Calculated properties

Q: What does revTPSS give for TiTaNi2Al4 in Pmm2, #25 (strained +2.25% in shear between [001] and [010]) (remark: doubtful: it includes the strain energy of another functional's geometry)?
A: The total energy per atom referenced to zero strain is 0.588 meV atom⁻¹.

Q: What does PET-MAD-S 1.6 (machine-learned potential) give for Ta3NbC4 in I4/mmm, #139 ([100] axis strained by -2.25%, remaining dimensions unchanged)?
A: The total energy per atom referenced to zero strain is 11.88 meV atom⁻¹ and the uniaxial stress σ (positive in tension) is -15.79 GPa.

Task: estimate the PBE result for Pb2SSe in R-3m, #166 (+3% uniaxial strain parallel to [0001]).
Answer: total energy per atom referenced to zero strain 3.915 meV atom⁻¹ and uniaxial stress σ (positive in tension) 1.550 GPa

Task: estimate the PBE result for Cd4S3Te in Amm2, #38 (ε_biax = +2% in the (010) plane).
Answer: total energy per atom referenced to zero strain 4.784 meV atom⁻¹ and avg. in-plane stress (+ = tension) 1.493 GPa

Q: What does SevenNet-0 (machine-learned potential) give for InAlO3 in R3c, #161 (ε_biax = +1.5% in the (0001) plane)?
A: The total energy per atom referenced to zero strain is 5.748 meV atom⁻¹ and the avg. in-plane stress (+ = tension) is 5.724 GPa.

Q: What does SevenNet-l3i5 (machine-learned potential) give for CuGaO2 in R3m (-1.2% biaxial strain in the (10-10) plane)?
A: The total energy per atom referenced to zero strain is 1.217 meV atom⁻¹ and the avg. in-plane stress (+ = tension) is -1.171 GPa.

Q: What does MACE-MPA-0 (machine-learned potential) give for InVSe4 in P2_1/c, #14 ([010] axis strained by +1%, remaining dimensions unchanged)?
A: The total energy per atom referenced to zero strain is 0.657 meV atom⁻¹ and the uniaxial stress σ (positive in tension) is 0.914 GPa.

Q: What does r2SCAN give for hexagonal-diamond Ge (+1.6% uniaxial strain parallel to [11-20])?
A: The total energy per atom referenced to zero strain is 2.349 meV atom⁻¹ and the uniaxial stress σ (positive in tension) is 2.075 GPa.

Task: estimate the PBE result for GeS in R3m (+0.75% biaxial strain in the (0001) plane).
Answer: total energy per atom referenced to zero strain 0.742 meV atom⁻¹ and avg. in-plane stress (+ = tension) 0.750 GPa

Task: estimate the MACE-MPA-0+D3(BJ) (machine-learned potential) result for Pb2HfTiO6 in P4mm, #99 (-1% uniaxial strain parallel to [001]).
Answer: total energy per atom referenced to zero strain 0.453 meV atom⁻¹ and uniaxial stress σ (positive in tension) -1.116 GPa

Task: estimate the PBEsol result for Ag2TaNbO6 in R3, #146 (ε_biax = +3% in the (0001) plane).
Answer: total energy per atom referenced to zero strain 14.27 meV atom⁻¹ and avg. in-plane stress (+ = tension) 6.374 GPa

Task: estimate the PBE result for LiAuS in Fddd (+2% biaxial strain in the (100) plane).
Answer: total energy per atom referenced to zero strain 2.379 meV atom⁻¹ and avg. in-plane stress (+ = tension) 1.056 GPa

Q: What does SevenNet-l3i5 (machine-learned potential) give for SnSi3C2Ge2 in Cm (+2% uniaxial strain along [001]) (remark: doubtful: it relaxed to a cell whose proportions differ from the given one's by over 8%)?
A: The total energy per atom referenced to zero strain is 2.508 meV atom⁻¹ and the uniaxial stress σ (positive in tension) is 2.342 GPa.

Q: What does PET-OMat-S (machine-learned potential) give for Co2PtNi2 in R-3m, #166 (biaxially strained by +1.6% in the (0001) plane, cell otherwise fixed)?
A: The total energy per atom referenced to zero strain is 9.343 meV atom⁻¹ and the avg. in-plane stress (+ = tension) is 7.470 GPa.

Q: What does GFN1-xTB (tight binding) give for InAl2P3 in P3m1, #156 (strained +2.4% in shear between [0001] and [1-100])?
A: The total energy per atom referenced to zero strain is 1.127 meV atom⁻¹ and the shear stress τ is 0.646 GPa.

Task: estimate the PET-OMat-S (machine-learned potential) result for NiCuAl in I4mm, #107 (ε_biax = -2% in the (100) plane).
Answer: total energy per atom referenced to zero strain 0.861 meV atom⁻¹ and avg. in-plane stress (+ = tension) -0.330 GPa